First-principles data

Q: What does RPBE ΔSCF on r2SCAN+rVV10 geometries give for a surface Ru atom (bonded to 9 Ru, and to Br of the adsorbate; 1.2 Å below the adsorbate-free surface's top heavy atom) beside intact adsorbed HBr on Ru(0001) surface with a 1/4 ML p(2×2) oxygen adlayer in hcp hollow sites (0.99 nm⁻² coverage) (remark: at best metastable, as a reacted form is lower)?
A: The Ru 3d5/2 core-level binding energy relative to EF (calibrated against one experimental peak) is 279.63 eV and the Ru 3d5/2 core-level shift with respect to the substrate line is -0.37 eV.